First-principles data

| Compound | System | Method | Remark | Result |
|---|---|---|---|---|
| CdTe (F-43m) with N replacing 6.25% of the Te atoms (9.0×10²⁰ cm⁻³) | ordered doping with neutral centers, lattice parameters constrained to undoped r2SCAN+rVV10 values, excluding spin-orbit coupling | DFT-r2SCAN | not checked against measurements | shift on doping of the lowest level into which the conduction band edge splits -0.358 eV; spectral weight of the lowest level into which the conduction band edge splits 85 %; shift on doping of the second-lowest level into which the conduction band edge splits 1.594 eV; spectral weight of the second-lowest level into which the conduction band edge splits 11 % |
| P63mc 4H-SiC with 6.25% Be occupancy of the C sublattice (3.0×10²¹ cm⁻³) | ordered neutral k-site dopants, 4 Si neighbors, undoped-host lattice (r2SCAN), site sym. 3m, w/o SOC | LAK on r2SCAN geometries | not checked against measurements; another form is close in energy, and other methods may prefer it | shift on doping of the lowest level into which the conduction band edge splits (minority spin) -0.032 eV; spectral weight of the lowest level into which the conduction band edge splits (minority spin) 48 %; shift on doping of the second-lowest level into which the conduction band edge splits (minority spin) 0.378 eV; spectral weight of the second-lowest level into which the conduction band edge splits (minority spin) 26 %; shift on doping of the third-lowest level into which the conduction band edge splits (minority spin) 0.496 eV; spectral weight of the third-lowest level into which the conduction band edge splits (minority spin) 19 % |
| BAs (F-43m) with Si on 3.12% of the B sites (1.1×10²¹ cm⁻³) | periodic array of neutral dopants, at the undoped r2SCAN lattice, no spin-orbit coupling | TASK on r2SCAN geometries | not checked against measurements | shift on doping of the lowest level into which the conduction band edge splits -0.136 eV; spectral weight of the lowest level into which the conduction band edge splits 82 %; shift on doping of the second-lowest level into which the conduction band edge splits -0.071 eV; spectral weight of the second-lowest level into which the conduction band edge splits 17 % |
| Te-doped 2H-WS2 (P63/mmc, 6.25% of S sites substituted, 2.3×10²¹ cm⁻³) | bulk layered material, ordered neutral dopants, lattice constants fixed at pristine r2SCAN+rVV10 values, SOC neglected | HSE06 on r2SCAN+rVV10 geometries | not checked against measurements | shift on doping of the lowest level into which the conduction band edge splits -0.136 eV; spectral weight of the lowest level into which the conduction band edge splits 48 %; shift on doping of the second-lowest level into which the conduction band edge splits -0.033 eV; spectral weight of the second-lowest level into which the conduction band edge splits 32 %; shift on doping of the third-lowest level into which the conduction band edge splits 0.021 eV; spectral weight of the third-lowest level into which the conduction band edge splits 16 % |
| ZnO (P63mc) with Ce on 2.78% of the Zn sites (1.2×10²¹ cm⁻³) | periodic array of neutral dopants, at the undoped r2SCAN lattice, site symmetry m, no spin-orbit coupling | HSE06 on r2SCAN geometries | not checked against measurements; another form is close in energy, and other methods may prefer it | shift on doping of the lowest level into which the conduction band edge splits (majority spin) -0.704 eV; spectral weight of the lowest level into which the conduction band edge splits (majority spin) 15 %; shift on doping of the second-lowest level into which the conduction band edge splits (majority spin) 0.073 eV; spectral weight of the second-lowest level into which the conduction band edge splits (majority spin) 79 % |
| 2H-WS2 (P63/mmc) with Os on 4.17% of the W sites (7.7×10²⁰ cm⁻³) | bulk layered crystal, periodic array of neutral dopants, at the undoped r2SCAN+rVV10 lattice, site symmetry mm2, no spin-orbit coupling | LAK on r2SCAN+rVV10 geometries | not checked against measurements | shift on doping of the lowest level into which the conduction band edge splits -0.243 eV; spectral weight of the lowest level into which the conduction band edge splits 14 %; shift on doping of the second-lowest level into which the conduction band edge splits -0.166 eV; spectral weight of the second-lowest level into which the conduction band edge splits 12 %; shift on doping of the third-lowest level into which the conduction band edge splits -0.030 eV; spectral weight of the third-lowest level into which the conduction band edge splits 35 % |
| rutile GeO2 (P42/mnm) doped with Ta on 4.17% of the Ge sites (1.5×10²¹ cm⁻³) | periodically doped with neutral impurities, r2SCAN cell parameters from before doping, excluding SOC | LAK on r2SCAN geometries | not checked against measurements; the conduction band edge is ill-defined | shift on doping of the lowest level into which the conduction band edge splits (majority spin) 0.131 eV; spectral weight of the lowest level into which the conduction band edge splits (majority spin) 53 %; shift on doping of the second-lowest level into which the conduction band edge splits (majority spin) 0.251 eV; spectral weight of the second-lowest level into which the conduction band edge splits (majority spin) 42 % |
| InAs (F-43m) with N replacing 3.12% of the As atoms (5.6×10²⁰ cm⁻³) | ordered doping with neutral centers, lattice parameters constrained to undoped r2SCAN+rVV10 values, excluding spin-orbit coupling | HSE06 on r2SCAN geometries | not checked against measurements | shift on doping of the lowest level into which the conduction band edge splits -0.304 eV; spectral weight of the lowest level into which the conduction band edge splits 85 %; shift on doping of the second-lowest level into which the conduction band edge splits 0.946 eV; spectral weight of the second-lowest level into which the conduction band edge splits 10 % |
| P63mc 4H-SiC with 2.78% Ti occupancy of the C sublattice (1.3×10²¹ cm⁻³) | neutral impurity under periodic boundary conditions, cubic-like (k) site surrounded by 4 Si, site-symmetry group m (C_s), cell held at the undoped r2SCAN lattice, without spin-orbit coupling | TASK on r2SCAN geometries | not checked against measurements; the conduction band edge is ill-defined | shift on doping of the lowest level into which the conduction band edge splits -1.074 eV; spectral weight of the lowest level into which the conduction band edge splits 11 %; shift on doping of the second-lowest level into which the conduction band edge splits -0.060 eV; spectral weight of the second-lowest level into which the conduction band edge splits 41 %; shift on doping of the third-lowest level into which the conduction band edge splits 0.568 eV; spectral weight of the third-lowest level into which the conduction band edge splits 27 % |